{"compound": "BaCaZr2O6", "space_group": "Pmm2", "method": "SevenNet-l3i5 (machine-learned potential)", "ΔHf [eV atom⁻¹]": -3.17}
{"compound": "TaNb5C3N3", "space_group": "Cm, #8", "method": "SevenNet-0 (machine-learned potential)", "bulk modulus K [GPa]": 296}
{"compound": "ordered Ta0.5Nb0.5C", "space_group": "P-6m2, #187", "system": "-1.2% biaxial strain in the (10-10) plane", "method": "PET-OMAD-S (machine-learned potential)", "volume per atom [A^3/atom]": 11.0}
{"compound": "InTe", "space_group": "P63/mmc", "system": "at 2 GPa", "method": "PBE+D3(BJ)", "elastic constant C44 [GPa]": 13.72}